Calculated properties

MgRhIr2AlGe [Pnma, orthorhombic]; r2SCAN meta-GGA; crystallographic density Dx: 12.25 g/cm3; cohesive energy of the solid: 5.47 eV/atom; electronic density of states at the Fermi level N(EF): 0.303 per eV per atom
RbSbO3 [Pnn2, orthorhombic]; r2SCAN+rVV10; crystallographic density Dx: 5.58 g/cm3; ΔE vs. competing phases: -60 meV per atom; cohesive energy of the solid: 4.25 eV/atom
NaErPd6O8 [Pm-3, cubic]; r2SCAN meta-GGA; crystallographic density Dx: 8.38 g/cm3; ΔE vs. competing phases: -30 meV per atom
Heusler HoPd2Pb; r2SCAN meta-GGA; crystallographic density Dx: 12.32 g/cm3; ΔE vs. competing phases: 17 meV per atom; electronic density of states at the Fermi level N(EF): 0.45 per eV per atom
Hg5Cd12GeSe6S12 [Cm]; r2SCAN+rVV10; crystallographic density Dx: 5.75 g/cm3; ΔE vs. competing phases: 55 meV per atom; cohesive energy of the solid: 2.69 eV/atom
ZnZr2N3 [R3m]; r2SCAN meta-GGA; crystallographic density Dx: 6.55 g/cm3; ΔE vs. competing phases: 74 meV per atom; cohesive energy of the solid: 5.89 eV/atom; electronic density of states at the Fermi level N(EF): 0.21 per eV per atom
Li2AgNbSi4O12 [P2_1, monoclinic]; r2SCAN meta-GGA; crystallographic density Dx: 3.79 g/cm3; ΔE vs. competing phases: 27 meV per atom; cohesive energy of the solid: 5.94 eV/atom
W2Zn [Cmme, orthorhombic]; OFR2; crystallographic density Dx: 15.82 g/cm3; electronic density of states at the Fermi level N(EF): 0.33 per eV per atom
RbK2Pt8 [P6_3/mmc, hexagonal]; r2SCAN meta-GGA; crystallographic density Dx: 12.83 g/cm3; ΔE vs. competing phases: 112 meV per atom; cohesive energy of the solid: 4.49 eV/atom; electronic density of states at the Fermi level N(EF): 0.46 per eV per atom
Ra9Hg2Se9 [I4/mmm, tetragonal]; r2SCAN+rVV10; crystallographic density Dx: 6.86 g/cm3; ΔE vs. competing phases: 14 meV per atom; cohesive energy of the solid: 4.05 eV/atom
HfNiAl [Pnma, orthorhombic]; r2SCAN meta-GGA; crystallographic density Dx: 9.43 g/cm3; cohesive energy of the solid: 5.49 eV/atom; electronic density of states at the Fermi level N(EF): 0.577 per eV per atom
BaReSbO7 [R-3, rhombohedral]; r2SCAN meta-GGA; crystallographic density Dx: 5.94 g/cm3; ΔE vs. competing phases: 42 meV per atom; cohesive energy of the solid: 5.31 eV/atom
Pb3Y4O12 [P-1, triclinic]; r2SCAN meta-GGA; crystallographic density Dx: 7.32 g/cm3; ΔE vs. competing phases: -18 meV per atom; cohesive energy of the solid: 5.65 eV/atom
RaMo6O12 [P1]; HSE06 hybrid DFT; crystallographic density Dx: 7.17 g/cm3; ΔE vs. competing phases: 42 meV per atom
AgB3O5 [Pna2_1, orthorhombic]; r2SCAN meta-GGA; crystallographic density Dx: 3.96 g/cm3; ΔE vs. competing phases: -10 meV per atom; cohesive energy of the solid: 6.15 eV/atom
Ni4TlPb4Bi8 [Pm]; r2SCAN meta-GGA; crystallographic density Dx: 10.00 g/cm3; ΔE vs. competing phases: 22 meV per atom; cohesive energy of the solid: 2.96 eV/atom; electronic density of states at the Fermi level N(EF): 0.36 per eV per atom